Computed values

the orthorhombic YAlO3 (010) surface (space group Cmcm, #63) (terminated by 2 Al, with 2 O beneath, from the bulk band edges) was studied in r2SCAN, where its electron affinity equals 2.12 eV. the rhombohedral Rb3H6TeO6Cl3 (11-20) surface (space group R-3c, #167) (Cl-terminated, with 2 Rb beneath, from the bulk band edges) was studied in HSE06, where its electron affinity equals 1.81 eV. The (100) surface of PtGeSeS2 (space group C2/m) (ending in S over PtS, from the bulk band edges) was studied in r2SCAN+rVV10, where its electron affinity equals 4.70 eV. The (001) surface of InAlP2 (space group I-42d) (ending in half a plane of InAl over 2 P, from the bulk band edges) was studied in HSE06, where its electron affinity equals 3.01 eV.